Computed values

Crystal  Space group  System  Method  Remark  Result
the reactant complex of the gas-phase oxidative addition CoCl2 + N2H4 → Co(NH2)2Cl2  -  quartet  ωB97M-V//ωB97X-D3(BJ)  not checked against measurements  H_rel (298 K, separated reactants as zero) -121.5 kJ mol⁻¹
(10-10) face of beta-Si3N4 carrying 4.5 NH2 sites and 4.5 NH sites per nm²  -  band of the antisymmetric N-C stretch of CH3 bonded to N (3 modes per cell) at the reacting site after the step N-H* + Hf(NMe2)4 → N-Hf(NMe2)3* + HNMe2, 1.3 nm² per periodic cell  r2SCAN+rVV10  the product may have lower forms  d_avg of the bonds involved in the stretching mode 1.445 angstrom; Cartesian harmonic force constant k coupling the two atoms along their bond 20.5 eV/Å²
surface step CH2CHCH(CH2)O* + O* → CH2CCH(CH2)O* + OH* on the (100) face of rhodium  -  -  optB88-vdW//rev-vdW-DF2  the same calculation in rev-vdW-DF2 missed its lab check  reaction barrier referenced to the separately adsorbed reactants 1.30 eV
H/Si(001)-(2×1) surface  -  reaction Ga(CH3)3(g) + H* → Ga(CH3)2* + CH4(g) (exchange with a surface group; the two bonds swap partners) at a surface Ge atom next to Ge, A_cell = 2.36 nm²  rev-vdW-DF2//r2SCAN+rVV10  not checked against measurements  reactant E_ad (negative for exothermic adsorption) -0.43 eV; net energy change from isolated reactants to isolated products -1.15 eV; reaction energy from isolated reactants to adsorbed products (before desorption) -1.31 eV; gaseous product desorption energy 0.16 eV
individual Nb atom on the (211) surface of W  -  -  transition-state theory on RPBE with PBEsol's prefactor  the same calculation in r2SCAN+rVV10 missed its lab check on barriers; the prefactor is assumed, and may be tenfold off  surface exchange rate per path for the adatom at 25 °C 7.5e-21 s⁻¹; surface exchange rate per path for the adatom at 100 °C 2.6e-14 s⁻¹; surface exchange rate per path for the adatom at 250 °C 7.5e-07 s⁻¹; surface exchange rate per path for the adatom at 400 °C 0.010 s⁻¹
α-cristobalite SiO2(101) surface with 4.9 single silanol groups per nm²  -  O atom (in C4H10AlO3; bonded to 2 O) of the adsorbed product of the step O-AlEt2* + O3 → O-AlEt(OOOEt)* (earlier: AlEt3 monomer binds at O-H and loses Et as C2H6), θ = 0.61 nm⁻²  HSE06 ΔSCF on r2SCAN+rVV10 geometries  not checked against measurements; the product may have lower forms; less sure, as electrons probably drifted into a level that the hole pulls down  ΔBE(O 1s) relative to the O atom bonded to 2 O atoms in O3(g) -7.46 eV
Zr–N bond cleavage in ZrF3-NH2 (a cluster model of an oxidized zirconium nitride surface) by HF in aqueous solution  -  extra explicit waters: 3, etchant: 1 M, path: new group binds to the metal first  DLPNO-CCSD(T)/CBS//B3LYP-D4 plus ωB97M-V/SMD solvation  this method missed its lab check; the metal has fewer neighbors than in many solids, so may react far more easily than its film; the metal may hold too few waters; ωB97M-V's barriers on metals are below measured ones  overall free-energy barrier ΔG‡ (25 °C, largest climb from the reactants or any earlier minimum) 43.0 kJ mol⁻¹; log10 of the pseudo-first-order Eyring rate constant per bond in s⁻¹ at 25 °C and 1 mol/L etchant 5.3
[Ti(C7H4O3)(OH)4]2- (solvent: water)  -  octahedral, singlet, ligand bound by 1 carboxyl O and 1 phenolic O; ligand, in any protonation state: salicylate  B3LYP-D4/C-PCM with 12 explicit outer waters  -  average Ti–O_phenol distance 1.943 angstrom; mean length of the Ti–O bonds to the ligand's carboxyl donors 2.061 angstrom; mean Ti–OH bond distance 1.947 angstrom; number of hydrogen bonds accepted from the solute by outer-shell water molecules 2; hydrogen-bond number N_HB (donor: outer waters, acceptor: solute) 8
amorphous Ga-Zn-O with Ga:Zn = 5:1  -  O atom (bonded to 2 Ga; 2.50 Å from the defect) at an O vacancy holding one H (charge -1; as H on metal; the missing O was bonded to 3 Ga; nearest metals Ga at 1.8 Å, Ga at 1.8 Å, Ga at 1.9 Å, Zn at 3.6 Å and Ga at 3.6 Å)  LAK on r2SCAN geometries  such values missed their lab check; a learned potential made the glass; metals trap two of the electrons  ¹⁷O NMR quadrupolar coupling parameter C_Q -4.86 MHz
gaseous GaMe2(O2CH)  -  name: (formato)dimethylgallium  G0W0@ωB97X-D3(BJ)//ωB97X-D3(BJ)  not checked against measurements  binding energy of occupied level 8, counted from the highest, with levels of like energy grouped 17.2 eV; binding energy of occupied level 9, counted from the highest, with levels of like energy grouped 20.6 eV; binding energy of occupied level 10, counted from the highest, with levels of like energy grouped 22.0 eV; binding energy of occupied level 11, counted from the highest, with levels of like energy grouped 22.3 eV; binding energy of occupied level 12, counted from the highest, with levels of like energy grouped 26.0 eV; binding energy of occupied level 13, counted from the highest, with levels of like energy grouped 30.8 eV
aluminum nitride (AlN)  -  complex formed by a beryllium atom occupying an aluminum lattice site and the hydrogen interstitial, charge -1, spin 1/2, about Cs symmetry, nucleus: Al with 4 N at 1.87 to 1.90 Å, 4.0 Å from the atom with the most spin  HSE  this charge is never the stable one  ²⁷Al quadrupolar coupling constant 2.05 MHz; η_Q 0.46; local spin population from Voronoi analysis 0.010 electrons; integrated s spin density inside the atomic PAW sphere 0.003 electrons; l = 1 component of the spin population in the atom's PAW sphere 0.005 electrons; N_d↑ − N_d↓ in the atom's PAW sphere 0.001 electrons
trinickel silicide (Ni3Si)  Pm-3m, cubic  Br trapped at a vacancy of Si, nearest neighbors of Br: 12 Ni  r²SCAN  -  shortest bromine-nickel distance 2.54 angstrom; Br offset from the closest perfect-lattice Si position (a vacancy) 0.00 angstrom
the gas-phase ion-pair formation e⁻ + InCl2(iPr-amd) → InCl2⁻ + iPr-amd⁺ (rearranged) + e⁻  -  iPr-amd: N,N'-diisopropylacetamidinato  PBE0-D3(BJ)//ωB97X-D3(BJ)  not checked against measurements  thermochemical onset at 0 K 5.89 eV
gas-phase dissociative ionization e⁻ + BMe3(SMe2) → BMe2(SMe2) + CH3⁺ + 2 e⁻  -  -  r2SCAN-D4//ωB97X-D3(BJ)  not checked against measurements  thermochemical onset at 0 K 13.50 eV
substitutional N on the O site near the interface of SiO2 on the polar faces of GaN  -  6.0 Å into the amorphous SiO2 from interface 2, the N face, (000-1), of GaN against SiO2, at a site bonded to 2 Si, Fermi level at the VBM of GaN, against N2 molecules and O2 molecules  HISS  one site in one model; not checked against measurements  formation energy for a defect charge of +1 4.49 eV; formation energy for a defect charge of 0 5.31 eV; formation energy for a defect charge of -1 8.68 eV
transition state in the aqueous oxidation of the Si-H bond of Si-H on the dimer of a nine-atom cage cut from Si(100) and capped with H (a cluster model of silicon) by H2SO5  -  3 further explicit waters, etchant at 1 mol/L, its parts already together, one-step oxidation; at this point: Si-O forms, H-O forms, Si-H breaks, O-O breaks and H transfer  B3LYP-D4/C-PCM  -  Si-H bond distance (bond to the leaving group) 1.590 angstrom; magnitude of the imaginary frequency ν‡ 799 cm⁻¹; Si···O distance for the bond being formed 2.959 angstrom; angle of the bond being formed to the leaving-group bond 8 deg